DFT results

Ti3Ru3GeSi2 (P-62m) was studied in HSE06, where its DOS near E_F (about ±0.2 eV) equals 0.422 states/eV per atom.
Within HSEsol, TaRu5Si4 (P4/mmm) (at 8 GPa) (remark: without LO-TO splitting) is found to have a top zone-centre optical mode of 496 cm⁻¹.
SiC (P3m1) (uniaxial strain ε = +3% along [11-20]) was studied in Vashishta (force field), where its wavenumber of the lowest-lying optical phonon at the Brillouin zone centre (negative if imaginary) equals 148.2 cm⁻¹.
Within r2SCAN, CaMnCr4Se8 (F-43m) (+1% [111] uniaxial strain, lateral dimensions fixed) is found to have a largest on-site spin moment of 4.454 μ_B, an energy difference ΔE with respect to the unstrained lattice of 0.748 meV per atom and a σ_uniaxial (tensile > 0) of 1.022 GPa.
When BaMg2Sb2 (P-3m1) is measured, a = 4.77, c = 8.1 Å (Al2CaSi2 type, X-ray diffraction) and the density is 4.47 g/cm³ (Al2CaSi2 type, X-ray density). BaMg2Sb2 (P-3m1) was studied in r2SCAN, where its length of lattice vector a equals 4.789 Å, its c equals 8.194 Å, its calculated density equals 4.382 g/cm³, its average nearest-neighbour interatomic distance equals 3.027 Å and its average distance between Ba and its 6 nearest neighbours equals 3.538 Å.
Within r2SCAN, LiZrSe2 (P-3m1) is found to have a V/N of 20.2 Å³/atom.
V2MoWO10 (P-4) was studied in PBEsol (remark: not the ground state), where its largest on-site spin moment equals 0.990 μ_B.
HfNbRuZn (I4/mmm) was studied in PET-MAD-S 1.6 (machine-learned potential) (remark: doubtful: it relaxed to a cell whose proportions differ from the given one's by over 8%), where its wavenumber of the lowest-lying optical phonon at the Brillouin zone centre (negative if imaginary) equals 95.79 cm⁻¹.